Computed values

Formula, Space group, Case, Method, Remark, Result
tantalum, Im-3m, "isolated [110] nanowire with a diameter of 1.09 nm, made, 24-atom repeat unit", RPBE on rescaled r²SCAN geometries, this method missed its lab check on elements' work functions, electron work function 3.54 eV
surface reaction MoO2Cl2_ads → MoO2Cl_ads + Cl_ads on Mo(110) with 3.6 × 10¹⁴ cm⁻² of preadsorbed C2H5, -, A = 1.12 nm², r²SCAN+rVV10//rev-vdW-DF2, "the same calculation in rev-vdW-DF2 missed its lab check on clean surfaces' barriers; no saddle, and the path may rise further", energy of the highest point on the proposed path relative to the gas-phase reactant -4.89 eV
second transition state in the aqueous cleavage of the Ga-O bond of Ga(OH)F(H2O)-OGa(OH)2(H2O) (a cluster model of Ga2O3) by H2O2 (keeping its O-O bond), -, "3 further explicit waters, etchant at 1 mol/L, a path on which the metal first binds the new group; at this point: Ga-O breaks", ωB97M-V/SMD//B3LYP-D4, -, bond order (Wiberg) of the Ga–O linkage to the departing fragment 0.10; intrinsic atomic orbital (IAO) charge on the Ga center 1.35 e; IAO atomic charge on the departing O atom -0.85 e
Si(111) whose top-layer Si atoms each carry one H, -, "etch step (*Si)SiCl3 → *SiCl + SiCl2(g) (SiCl2 leaving; once the site has reacted with 2 HCl), cell area 1.15 nm²", r²SCAN+rVV10, not checked against measurements, ΔE_rxn (to adsorbed products) 1.48 eV